Computed values

We ran r²SCAN on substitutional O on an As site near the Al2O3/In0.5Ga0.5As(001) interface with As-terminated In0.5Ga0.5As (7.3 Å deep in In0.5Ga0.5As, measured from interface 1 (upper As-terminated (001) face of In0.5Ga0.5As against Al2O3), 2 Ga + 2 In neighbours) (remark: one site in one model; the same calculation in HSE06 missed its lab check) and found that its U_eff (q = 0) is -0.36 eV. We ran r2SCAN with a full core hole on an O atom (neighbours Zn at 1.94 Å (which has 4 O), Zn at 1.94 Å (4 O), Zn at 1.98 Å (4 O), Zn at 2.05 Å (4 O)) in low-density non-crystalline InGaZnO4 (mass density 4.75 g/cm³) (non-defective cell, melt-quench realization 4, spectrum broadened by 1 eV, photon energies calibrated using the experimental ZnO peak) (remark: such values missed their lab check; a learned potential made the glass) and found that its O K-edge absorption threshold (taken at a cross-section of 0.25 Mb) is 531.90 eV, its E_centroid (O K-edge XAS, 528–548 eV) is 538.83 eV, its location of the 1st of 3 maxima in the O K-edge absorption cross-section is 534.2 eV, its position of the 2nd of 3 oxygen K-edge absorption peaks is 537.2 eV and its energy of the 3rd of 3 absorption maxima at the oxygen K edge is 545.3 eV.